First-principles data

Formula; Space group; Case; Method; Remark; Result
SiSSe; P2₁/c; sheet, 3 layers; r²SCAN+D3(BJ); -; EA 3.25 eV
Mg4Pt2PdAu; R-3m; neutral Au vacancy, 32-atom cell, from the pure elements; HSE06; doubtful: it includes the strain energy of another functional's geometry; E_f 0.86 eV
Zr4RuRh; P4/mmm; (101) surface, 15.6 Å film; r²SCAN; -; work function φ 3.00 eV
BaPtGa; P4/nmm; (100) surface, 9.3 Å film; HSE12s; -; electronic density of states near the Fermi level (within about 0.2 eV) 0.572 states/eV per atom